amorphous oxide with a metal composition of In:Ga:Zn = 1:4:1, O atom (bonded to 2 In and 1 Ga; 3.35 Å from the defect) at an O vacancy with one H 2.0 Å away (charge -1; as H on metal; the missing O was bonded to 1 In and 2 Ga; the metals nearest to the vacant site are Ga at 1.5 Å, In at 1.6 Å, Ga at 2.3 Å, Ga at 3.3 Å and Zn at 3.6 Å) / HSE06 on r²SCAN geometries (remark: such values missed their lab check; a learned potential made the glass; metals trap two of the electrons, and in HSE06 such forms are almost never as stable as charge +1) / ¹⁷O quadrupole coupling C_Q (eQV_zz/h) 5.86 MHz
amorphous In-Zn-O with In:Zn = 2:1, O atom (bonded to 4 In at 2.21 to 2.40 Å), sample 6, generated by quenching, no defect introduced / r2SCAN meta-GGA (remark: such values missed their lab check; a learned potential made the glass) / ¹⁷O quadrupole coupling C_Q (eQV_zz/h) 2.34 MHz / EFG asymmetry parameter η 0.55
amorphous In-Ga-O with In:Ga = 2:1, O atom (bonded to 4 In; 3.78 Å from the defect) at interstitial H (charge -1; as a hydroxyl; nearest metals In at 2.5 Å, Ga at 2.7 Å, In at 2.8 Å, In at 2.8 Å and Ga at 2.9 Å) / r2SCAN meta-GGA (remark: such values missed their lab check; a learned potential made the glass; it may ionize in a larger cell; metals trap two of the electrons, and in HSE06 such forms are almost never as stable as charge +1; includes a lasting rearrangement of the glass) / ¹⁷O quadrupole coupling C_Q (eQV_zz/h) -2.42 MHz / EFG asymmetry parameter η 0.43
amorphous In-Zn oxide (In:Zn = 5:1), O atom (bonded to 3 In and 1 Zn at 2.07 to 2.23 Å), defect-free, quenched sample 4 / r2SCAN meta-GGA (remark: such values missed their lab check; a learned potential made the glass) / ¹⁷O quadrupole coupling C_Q (eQV_zz/h) 1.19 MHz / EFG asymmetry parameter η 0.50
amorphous Ga-Zn-O with Ga:Zn = 1:1, O atom (bonded to 1 Ga and 2 Zn at 1.81 to 1.95 Å), sample 4, generated by quenching, no defect introduced / HSE06 on r²SCAN geometries (remark: such values missed their lab check; a learned potential made the glass) / ¹⁷O quadrupole coupling C_Q (eQV_zz/h) 5.06 MHz
amorphous oxide with a metal composition of In:Ga:Zn = 2:1:3, O atom (bonded to 1 In, 1 Ga and 2 Zn; 2.97 Å from the defect) at an O vacancy holding one H (charge +1; as H on metal; the missing O was bonded to 2 In and 2 Zn; nearest metals Zn at 2.0 Å, In at 2.1 Å, In at 2.4 Å, Zn at 2.5 Å and Zn at 3.5 Å) / LAK on r²SCAN geometries (remark: such values missed their lab check; a learned potential made the glass; the sign means little, as η is near 1) / ¹⁷O quadrupole coupling C_Q (eQV_zz/h) -2.56 MHz
amorphous oxide with a metal composition of In:Ga:Zn = 3:2:1, O atom (bonded to 3 In and 1 Ga; 2.82 Å from the defect) at an O vacancy (charge +2; the missing O was bonded to 4 In; nearest metals In at 2.4 Å, In at 2.4 Å, In at 2.6 Å, In at 2.7 Å and Ga at 3.3 Å) / HSE06 on r²SCAN geometries (remark: such values missed their lab check; a learned potential made the glass; includes a lasting rearrangement of the glass) / ¹⁷O quadrupole coupling C_Q (eQV_zz/h) 1.89 MHz
amorphous Ga-Zn oxide (Ga:Zn = 5:1), O atom (bonded to 3 Ga; 2.80 Å from the defect) at interstitial H (charge -1; as H on metal; nearest metals Ga at 1.5 Å, Ga at 2.7 Å, Ga at 2.8 Å, Ga at 3.2 Å and Zn at 3.4 Å) / HSE06 on r²SCAN geometries (remark: such values missed their lab check; a learned potential made the glass; usually not the lowest form at this charge) / ¹⁷O quadrupole coupling C_Q (eQV_zz/h) 5.61 MHz
amorphous oxide with a metal composition of In:Ga:Zn = 1:3:6, O atom (bonded to 1 In, 1 Ga and 2 Zn; 2.61 Å from the defect) at interstitial H (charge -1; as H on metal; nearest metals Zn at 1.6 Å, Zn at 1.8 Å, Zn at 2.6 Å, Ga at 2.9 Å and Ga at 3.4 Å) / HSE06 on r²SCAN geometries (remark: such values missed their lab check; a learned potential made the glass; usually not the lowest form at this charge; includes a lasting rearrangement of the glass) / ¹⁷O quadrupole coupling C_Q (eQV_zz/h) 2.58 MHz
amorphous In-Zn-O with In:Zn = 1:2, O atom (bonded to 1 In and 2 Zn; 3.86 Å from the defect) at interstitial H (charge -1; as a hydroxyl; nearest metals Zn at 2.3 Å, In at 2.4 Å, Zn at 2.5 Å, Zn at 2.6 Å and In at 3.1 Å) / LAK on r²SCAN geometries (remark: such values missed their lab check; a learned potential made the glass; it may ionize in a larger cell; metals trap two of the electrons, and in HSE06 such forms are almost never as stable as charge +1; includes a lasting rearrangement of the glass) / ¹⁷O quadrupole coupling C_Q (eQV_zz/h) 3.84 MHz
amorphous oxide with a metal composition of In:Ga:Zn = 2:3:1, O atom (bonded to 1 In, 1 Ga and 2 Zn; 3.94 Å from the defect) at interstitial H (charge -1; as a hydroxyl; nearest metals In at 2.6 Å, In at 2.7 Å, In at 2.7 Å, In at 2.8 Å and In at 2.9 Å) / LAK on r²SCAN geometries (remark: such values missed their lab check; a learned potential made the glass; it may ionize in a larger cell; metals trap two of the electrons, and in HSE06 such forms are almost never as stable as charge +1; includes a lasting rearrangement of the glass) / ¹⁷O quadrupole coupling C_Q (eQV_zz/h) 1.75 MHz
amorphous In-Ga-O with In:Ga = 1:2, O atom (bonded to 2 In and 2 Ga; to 2 In and 1 Ga without the defect; 3.02 Å from the defect) at an O vacancy (charge +2; the missing O was bonded to 1 In and 2 Ga; nearest metals Ga at 2.1 Å, Ga at 2.2 Å, In at 2.9 Å, In at 3.3 Å and Ga at 3.4 Å) / r2SCAN meta-GGA (remark: such values missed their lab check; a learned potential made the glass) / ¹⁷O quadrupole coupling C_Q (eQV_zz/h) 1.89 MHz / EFG asymmetry parameter η 0.79
amorphous Ga-Zn-O with Ga:Zn = 2:1, O atom (bonded to 2 Ga and 1 Zn; 3.56 Å from the defect) at an O vacancy (charge +2; the missing O was bonded to 2 Ga and 2 Zn; nearest metals Ga at 2.1 Å, Zn at 2.2 Å, Ga at 2.4 Å, Ga at 3.5 Å and Zn at 3.5 Å) / HSE06 on r²SCAN geometries (remark: such values missed their lab check; a learned potential made the glass; includes a lasting rearrangement of the glass) / ¹⁷O quadrupole coupling C_Q (eQV_zz/h) 6.43 MHz
amorphous Ga-Zn-O with Ga:Zn = 1:5, O atom (bonded to 1 Ga and 2 Zn at 1.85 to 1.93 Å), sample 4, generated by quenching, no defect introduced / HSE06 on r²SCAN geometries (remark: such values missed their lab check; a learned potential made the glass) / ¹⁷O quadrupole coupling C_Q (eQV_zz/h) 4.47 MHz
amorphous In-Ga-O with In:Ga = 1:5, O atom (bonded to 3 Ga; to 2 Ga without the defect; 3.75 Å from the defect) at interstitial H (charge -1; as a hydroxyl; nearest metals Ga at 2.5 Å, Ga at 2.5 Å, Ga at 2.6 Å, Ga at 2.6 Å and Ga at 2.9 Å) / LAK on r²SCAN geometries (remark: such values missed their lab check; a learned potential made the glass; metals trap two of the electrons, and in HSE06 such forms are almost never as stable as charge +1; includes a lasting rearrangement of the glass; the sign means little, as η is near 1) / ¹⁷O quadrupole coupling C_Q (eQV_zz/h) 4.72 MHz
amorphous In-Ga-Zn oxide (In:Ga:Zn = 1:2:1), O atom (bonded to 1 Ga and 2 Zn; 3.50 Å from the defect) at interstitial H (charge -1; as a hydroxyl; nearest metals In at 2.6 Å, In at 2.6 Å, Ga at 2.7 Å, Ga at 2.8 Å and Ga at 3.0 Å) / LAK on r²SCAN geometries (remark: such values missed their lab check; a learned potential made the glass; metals trap two of the electrons, and in HSE06 such forms are almost never as stable as charge +1; includes a lasting rearrangement of the glass) / ¹⁷O quadrupole coupling C_Q (eQV_zz/h) 4.16 MHz
amorphous oxide with a metal composition of In:Ga:Zn = 2:1:2, O atom (bonded to 1 In and 2 Zn; to 1 In, 1 Ga and 2 Zn without the defect; 3.25 Å from the defect) at an O vacancy (charge 0; the missing O was bonded to 1 Ga and 3 Zn; nearest metals Zn at 1.2 Å, Ga at 1.9 Å, Zn at 2.3 Å, Zn at 2.6 Å and Zn at 3.6 Å) / LAK on r²SCAN geometries (remark: such values missed their lab check; a learned potential made the glass) / ¹⁷O quadrupole coupling C_Q (eQV_zz/h) -2.39 MHz